Calculated properties

double perovskite Ca2FeO6Sb(10-1) surface, top layer 2 O, then O, from the bulk band edges by HSE -> ionization energy 6.9 eV
NaYRuH6 in F-43m, Zr on Y's site, in the growth that favours it most by r2SCAN with HSE06 band edges -> formation energy with Fermi level at valence band top (charge +1) -0.60 eV, formation energy with Fermi level at valence band top (charge 0) 3.01 eV
ZrV2Ga4 in I4/mmm, neutral Zr vacancy, Zr-rich by r²SCAN -> unrelaxed formation energy 3.10 eV, change of net moment 0.0 μB
AuCaMg2 in No. 63, dilute V solute by r²SCAN (remark: it replaces Mg) -> heat of solution at saturation 1.32 eV, change of volume -5.5 Å³ per solute atom, solute moment 2.8 μB
AgO8RhS2(001) surface in No. 12, top layer half a layer of Ag, then O, from the bulk band edges by r²SCAN -> ionization energy 5.6 eV
K3AlAs2 in P-1, Tm on K's site, site 2i at 0.46 0.42 0.31 by r2SCAN+rVV10 with HSE06 band edges (remark: further charges may be stable; 4f levels left out) -> transition level above valence band (+2/+1) 0.64 eV, transition level below conduction band (+2/+1) 0.52 eV, transition level above valence band (+1/0) 0.89 eV, transition level below conduction band (+1/0) 0.27 eV
Sr4Ru3O10 in Cmce, neutral Ru vacancy, site 8d at 0.14 0 0, Ru-rich by r²SCAN -> formation energy 1.5 eV
BaGeO5Zr(130) surface in No. 15, top layer 2 O, then O by r²SCAN -> outer atoms move out from slab middle (O) -0.24 Å
titanium pyroarsenate (TiAs2O7) in No. 15, fluorine substitutional on oxygen (F_O), 8f site at (0.11, 0.18, 0.13) by HSE -> transition level above valence band (+1/-1) 3.43 eV, transition level below conduction band (+1/-1) 1.15 eV
IrSnZr(11-21) surface in No. 189, top layer 2 Ir, then 2 Zr by r²SCAN -> work function 4.2 eV
As4HgMgSn2(110) surface in No. 82, top layer MgSnAs2, then HgSnAs2, from the bulk band edges by r2SCAN+rVV10 -> electron affinity 4.8 eV
BaLaAuSeS2 in Cmcm, F on S's site, in the growth that favours it most by r2SCAN+rVV10 with HSE06 band edges (remark: further charges may be stable) -> formation energy with Fermi level in mid gap 2.04 eV